Calculated properties

niobium monophosphide (110) (I4$_1$md), film 5.9 angstroms in thickness
functional: PBEsol
remark: doubtful: it includes the strain energy of another functional's geometry
surface energy: 2.48 J/m2

Sn2S2SeTe (P3m1), Br substituting for S (site 3 of 4), 1 in 12
functional: PBE+D3(BJ)
density of states within about 0.4 eV of the Fermi level: 0.269 states/eV per atom

delta′-dititanium nitride (001), film 6.6 angstroms in thickness
functional: PBEsol
work function: 3.60 eV

eta2-CuAl (100), film 5.9 angstroms in thickness
functional: PBEsol
work function: 4.29 eV

Al$_2$GaN$_3$ (Cmc2$_1$)
functional: RPBE
remark: doubtful: it includes the strain energy of another functional's geometry
energy of formation: -1.06 eV/atom

Al$_3$GaN$_4$ (P3m1)
functional: PBEsol
energy of formation: -1.27 eV/atom

Al2SbP (Cm)
functional: PBE
calculated band gap: 1.10 eV

L11 CuNi (10-10) (R-3m), film 5.7 angstroms in thickness
functional: PBEsol
mean distance to the nearest neighbour: 2.410 Å
distance between the film's outermost nuclei: 4.789 Å
shortest distance between two atoms: 2.349 Å